PtAl4Si [R-3m], (10-10) surface, 4.9 Å film
functional: DFT-PBEsol
D(E) averaged from about 0.2 eV below to about 0.2 eV above EF: 0.461 states/eV per atom

rock-salt ThN [Fm-3m], (001) surface, 12.8 Å film
functional: HISS
D(E) averaged from about 0.2 eV below to about 0.2 eV above EF: 0.364 states/eV per atom

Sc2MoMn [P4mm], (110) surface, 4.3 Å film
functional: DFT-HSE06
D(E) averaged from about 0.2 eV below to about 0.2 eV above EF: 0.989 states/eV per atom

(101)-oriented tetragonal Zr4CoPd surface [P4/mcc], 6.2 Å thick layer
functional: DFT-r2SCAN
D(E) averaged from about 0.2 eV below to about 0.2 eV above EF: 1.027 states/eV per atom

Au2Ag [Pnma], (100) surface, 8.7 Å film
functional: HISS
remark: doubtful
D(E) averaged from about 0.2 eV below to about 0.2 eV above EF: 0.237 states/eV per atom

(110)-oriented tetragonal Pt3PdNi4 surface [P4mm], 3.8 Å thick layer
functional: DFT-r2SCAN
D(E) averaged from about 0.2 eV below to about 0.2 eV above EF: 0.897 states/eV per atom
spin polarization near the Fermi level: -57.46 %
maximum local spin moment: 1.164 μ_B

(001)-oriented monoclinic pentamagnesium digallide surface [C2/c], 4.5 Å thick layer
functional: DFT-r2SCAN
remark: doubtful
D(E) averaged from about 0.2 eV below to about 0.2 eV above EF: 0.372 states/eV per atom

LaTaSi3, slab model of the (11-20) surface, ca. 9 Å thick, in the ordered crystal's own setting
functional: DFT-HSE06
D(E) averaged from about 0.2 eV below to about 0.2 eV above EF: 0.569 states/eV per atom

Li2CdSb, slab model of the (110) surface, ≈7 Å thick, Cd → Zn substitution at the outermost Cd sites
functional: DFT-r2SCAN
D(E) averaged from about 0.2 eV below to about 0.2 eV above EF: 0.250 states/eV per atom

(10-10)-oriented hexagonal CaCd2 surface [P63/mmc], 5.1 Å thick layer
functional: r2SCAN+SOC
remark: doubtful
D(E) averaged from about 0.2 eV below to about 0.2 eV above EF: 0.691 states/eV per atom

CuNiO2, slab model of the (100) surface, thickness: approx. 7 Å, indexing: ordered cell, substitution: Na for outermost Cu
functional: DFT-PBEsol
D(E) averaged from about 0.2 eV below to about 0.2 eV above EF: 0.500 states/eV per atom
spin polarization near the Fermi level: -65.59 %
maximum local spin moment: 0.512 μ_B

(100)-oriented tetragonal PrCo2Si2 surface [I4/mmm], 3.9 Å thick layer
functional: MS-PBEl
D(E) averaged from about 0.2 eV below to about 0.2 eV above EF: 2.194 states/eV per atom
spin polarization near the Fermi level: 39.08 %
maximum local spin moment: 0.422 μ_B

(100)-oriented orthorhombic LiCe2O3H surface [Immm], 5.2 Å thick layer
functional: DFT-PBEsol
D(E) averaged from about 0.2 eV below to about 0.2 eV above EF: 1.456 states/eV per atom
spin polarization near the Fermi level: 85.63 %
maximum local spin moment: 0.743 μ_B

MgSc2Au4In, slab model of the (11-20) surface, approximately 12 Å thick, {110} in cubic notation, with gallium replacing the outermost indium
functional: DFT-HSE06
D(E) averaged from about 0.2 eV below to about 0.2 eV above EF: 0.397 states/eV per atom

ScW [P4/nmm], (001) surface, 15.0 Å film
functional: DFT-PBEsol
D(E) averaged from about 0.2 eV below to about 0.2 eV above EF: 0.782 states/eV per atom

Pd [Fm-3m], (111) surface, 13.4 Å film
functional: optB88-vdW
D(E) averaged from about 0.2 eV below to about 0.2 eV above EF: 2.432 states/eV per atom

(100)-oriented orthorhombic Au2SnBi surface [Pmmn], 4.4 Å thick layer
functional: r2SCAN+SOC
D(E) averaged from about 0.2 eV below to about 0.2 eV above EF: 0.511 states/eV per atom

rhombohedral Ag2Cu5 [R-3m]
functional: vdW-DF2
D(E) averaged from about 0.2 eV below to about 0.2 eV above EF: 0.279 states/eV per atom

orthorhombic Co4Ni [Immm]
functional: PBEsol+SOC
D(E) averaged from about 0.2 eV below to about 0.2 eV above EF: 1.111 states/eV per atom
maximum local spin moment: 1.634 μ_B
magnitude of the largest atomic orbital magnetic moment: 0.076 μ_B

(100)-oriented monoclinic Hf2CoSn surface [P21/m], 16.3 Å thick layer
functional: DFT-HSE06
D(E) averaged from about 0.2 eV below to about 0.2 eV above EF: 0.505 states/eV per atom

tetragonal yttrium chromate(V) [I41/amd], (110) face, 10.0 Å thick layer
functional: DFT-PBEsol
D(E) averaged from about 0.2 eV below to about 0.2 eV above EF: 0.614 states/eV per atom
spin polarization near the Fermi level: 99.45 %
maximum local spin moment: 1.196 μ_B

(11-20)-oriented rhombohedral Ag3Cu2Al3 surface [R3m], 4.2 Å thick layer
functional: HSE12s
remark: doubtful
D(E) averaged from about 0.2 eV below to about 0.2 eV above EF: 0.315 states/eV per atom

(110)-oriented tetragonal HfZr4C4N surface [I4/mmm], 4.6 Å thick layer
functional: HSEsol
D(E) averaged from about 0.2 eV below to about 0.2 eV above EF: 0.208 states/eV per atom

(11-20)-oriented rhombohedral Sc4NiCu2Ga surface [R-3m], 6.8 Å thick layer
functional: r2SCAN+rVV10
D(E) averaged from about 0.2 eV below to about 0.2 eV above EF: 0.770 states/eV per atom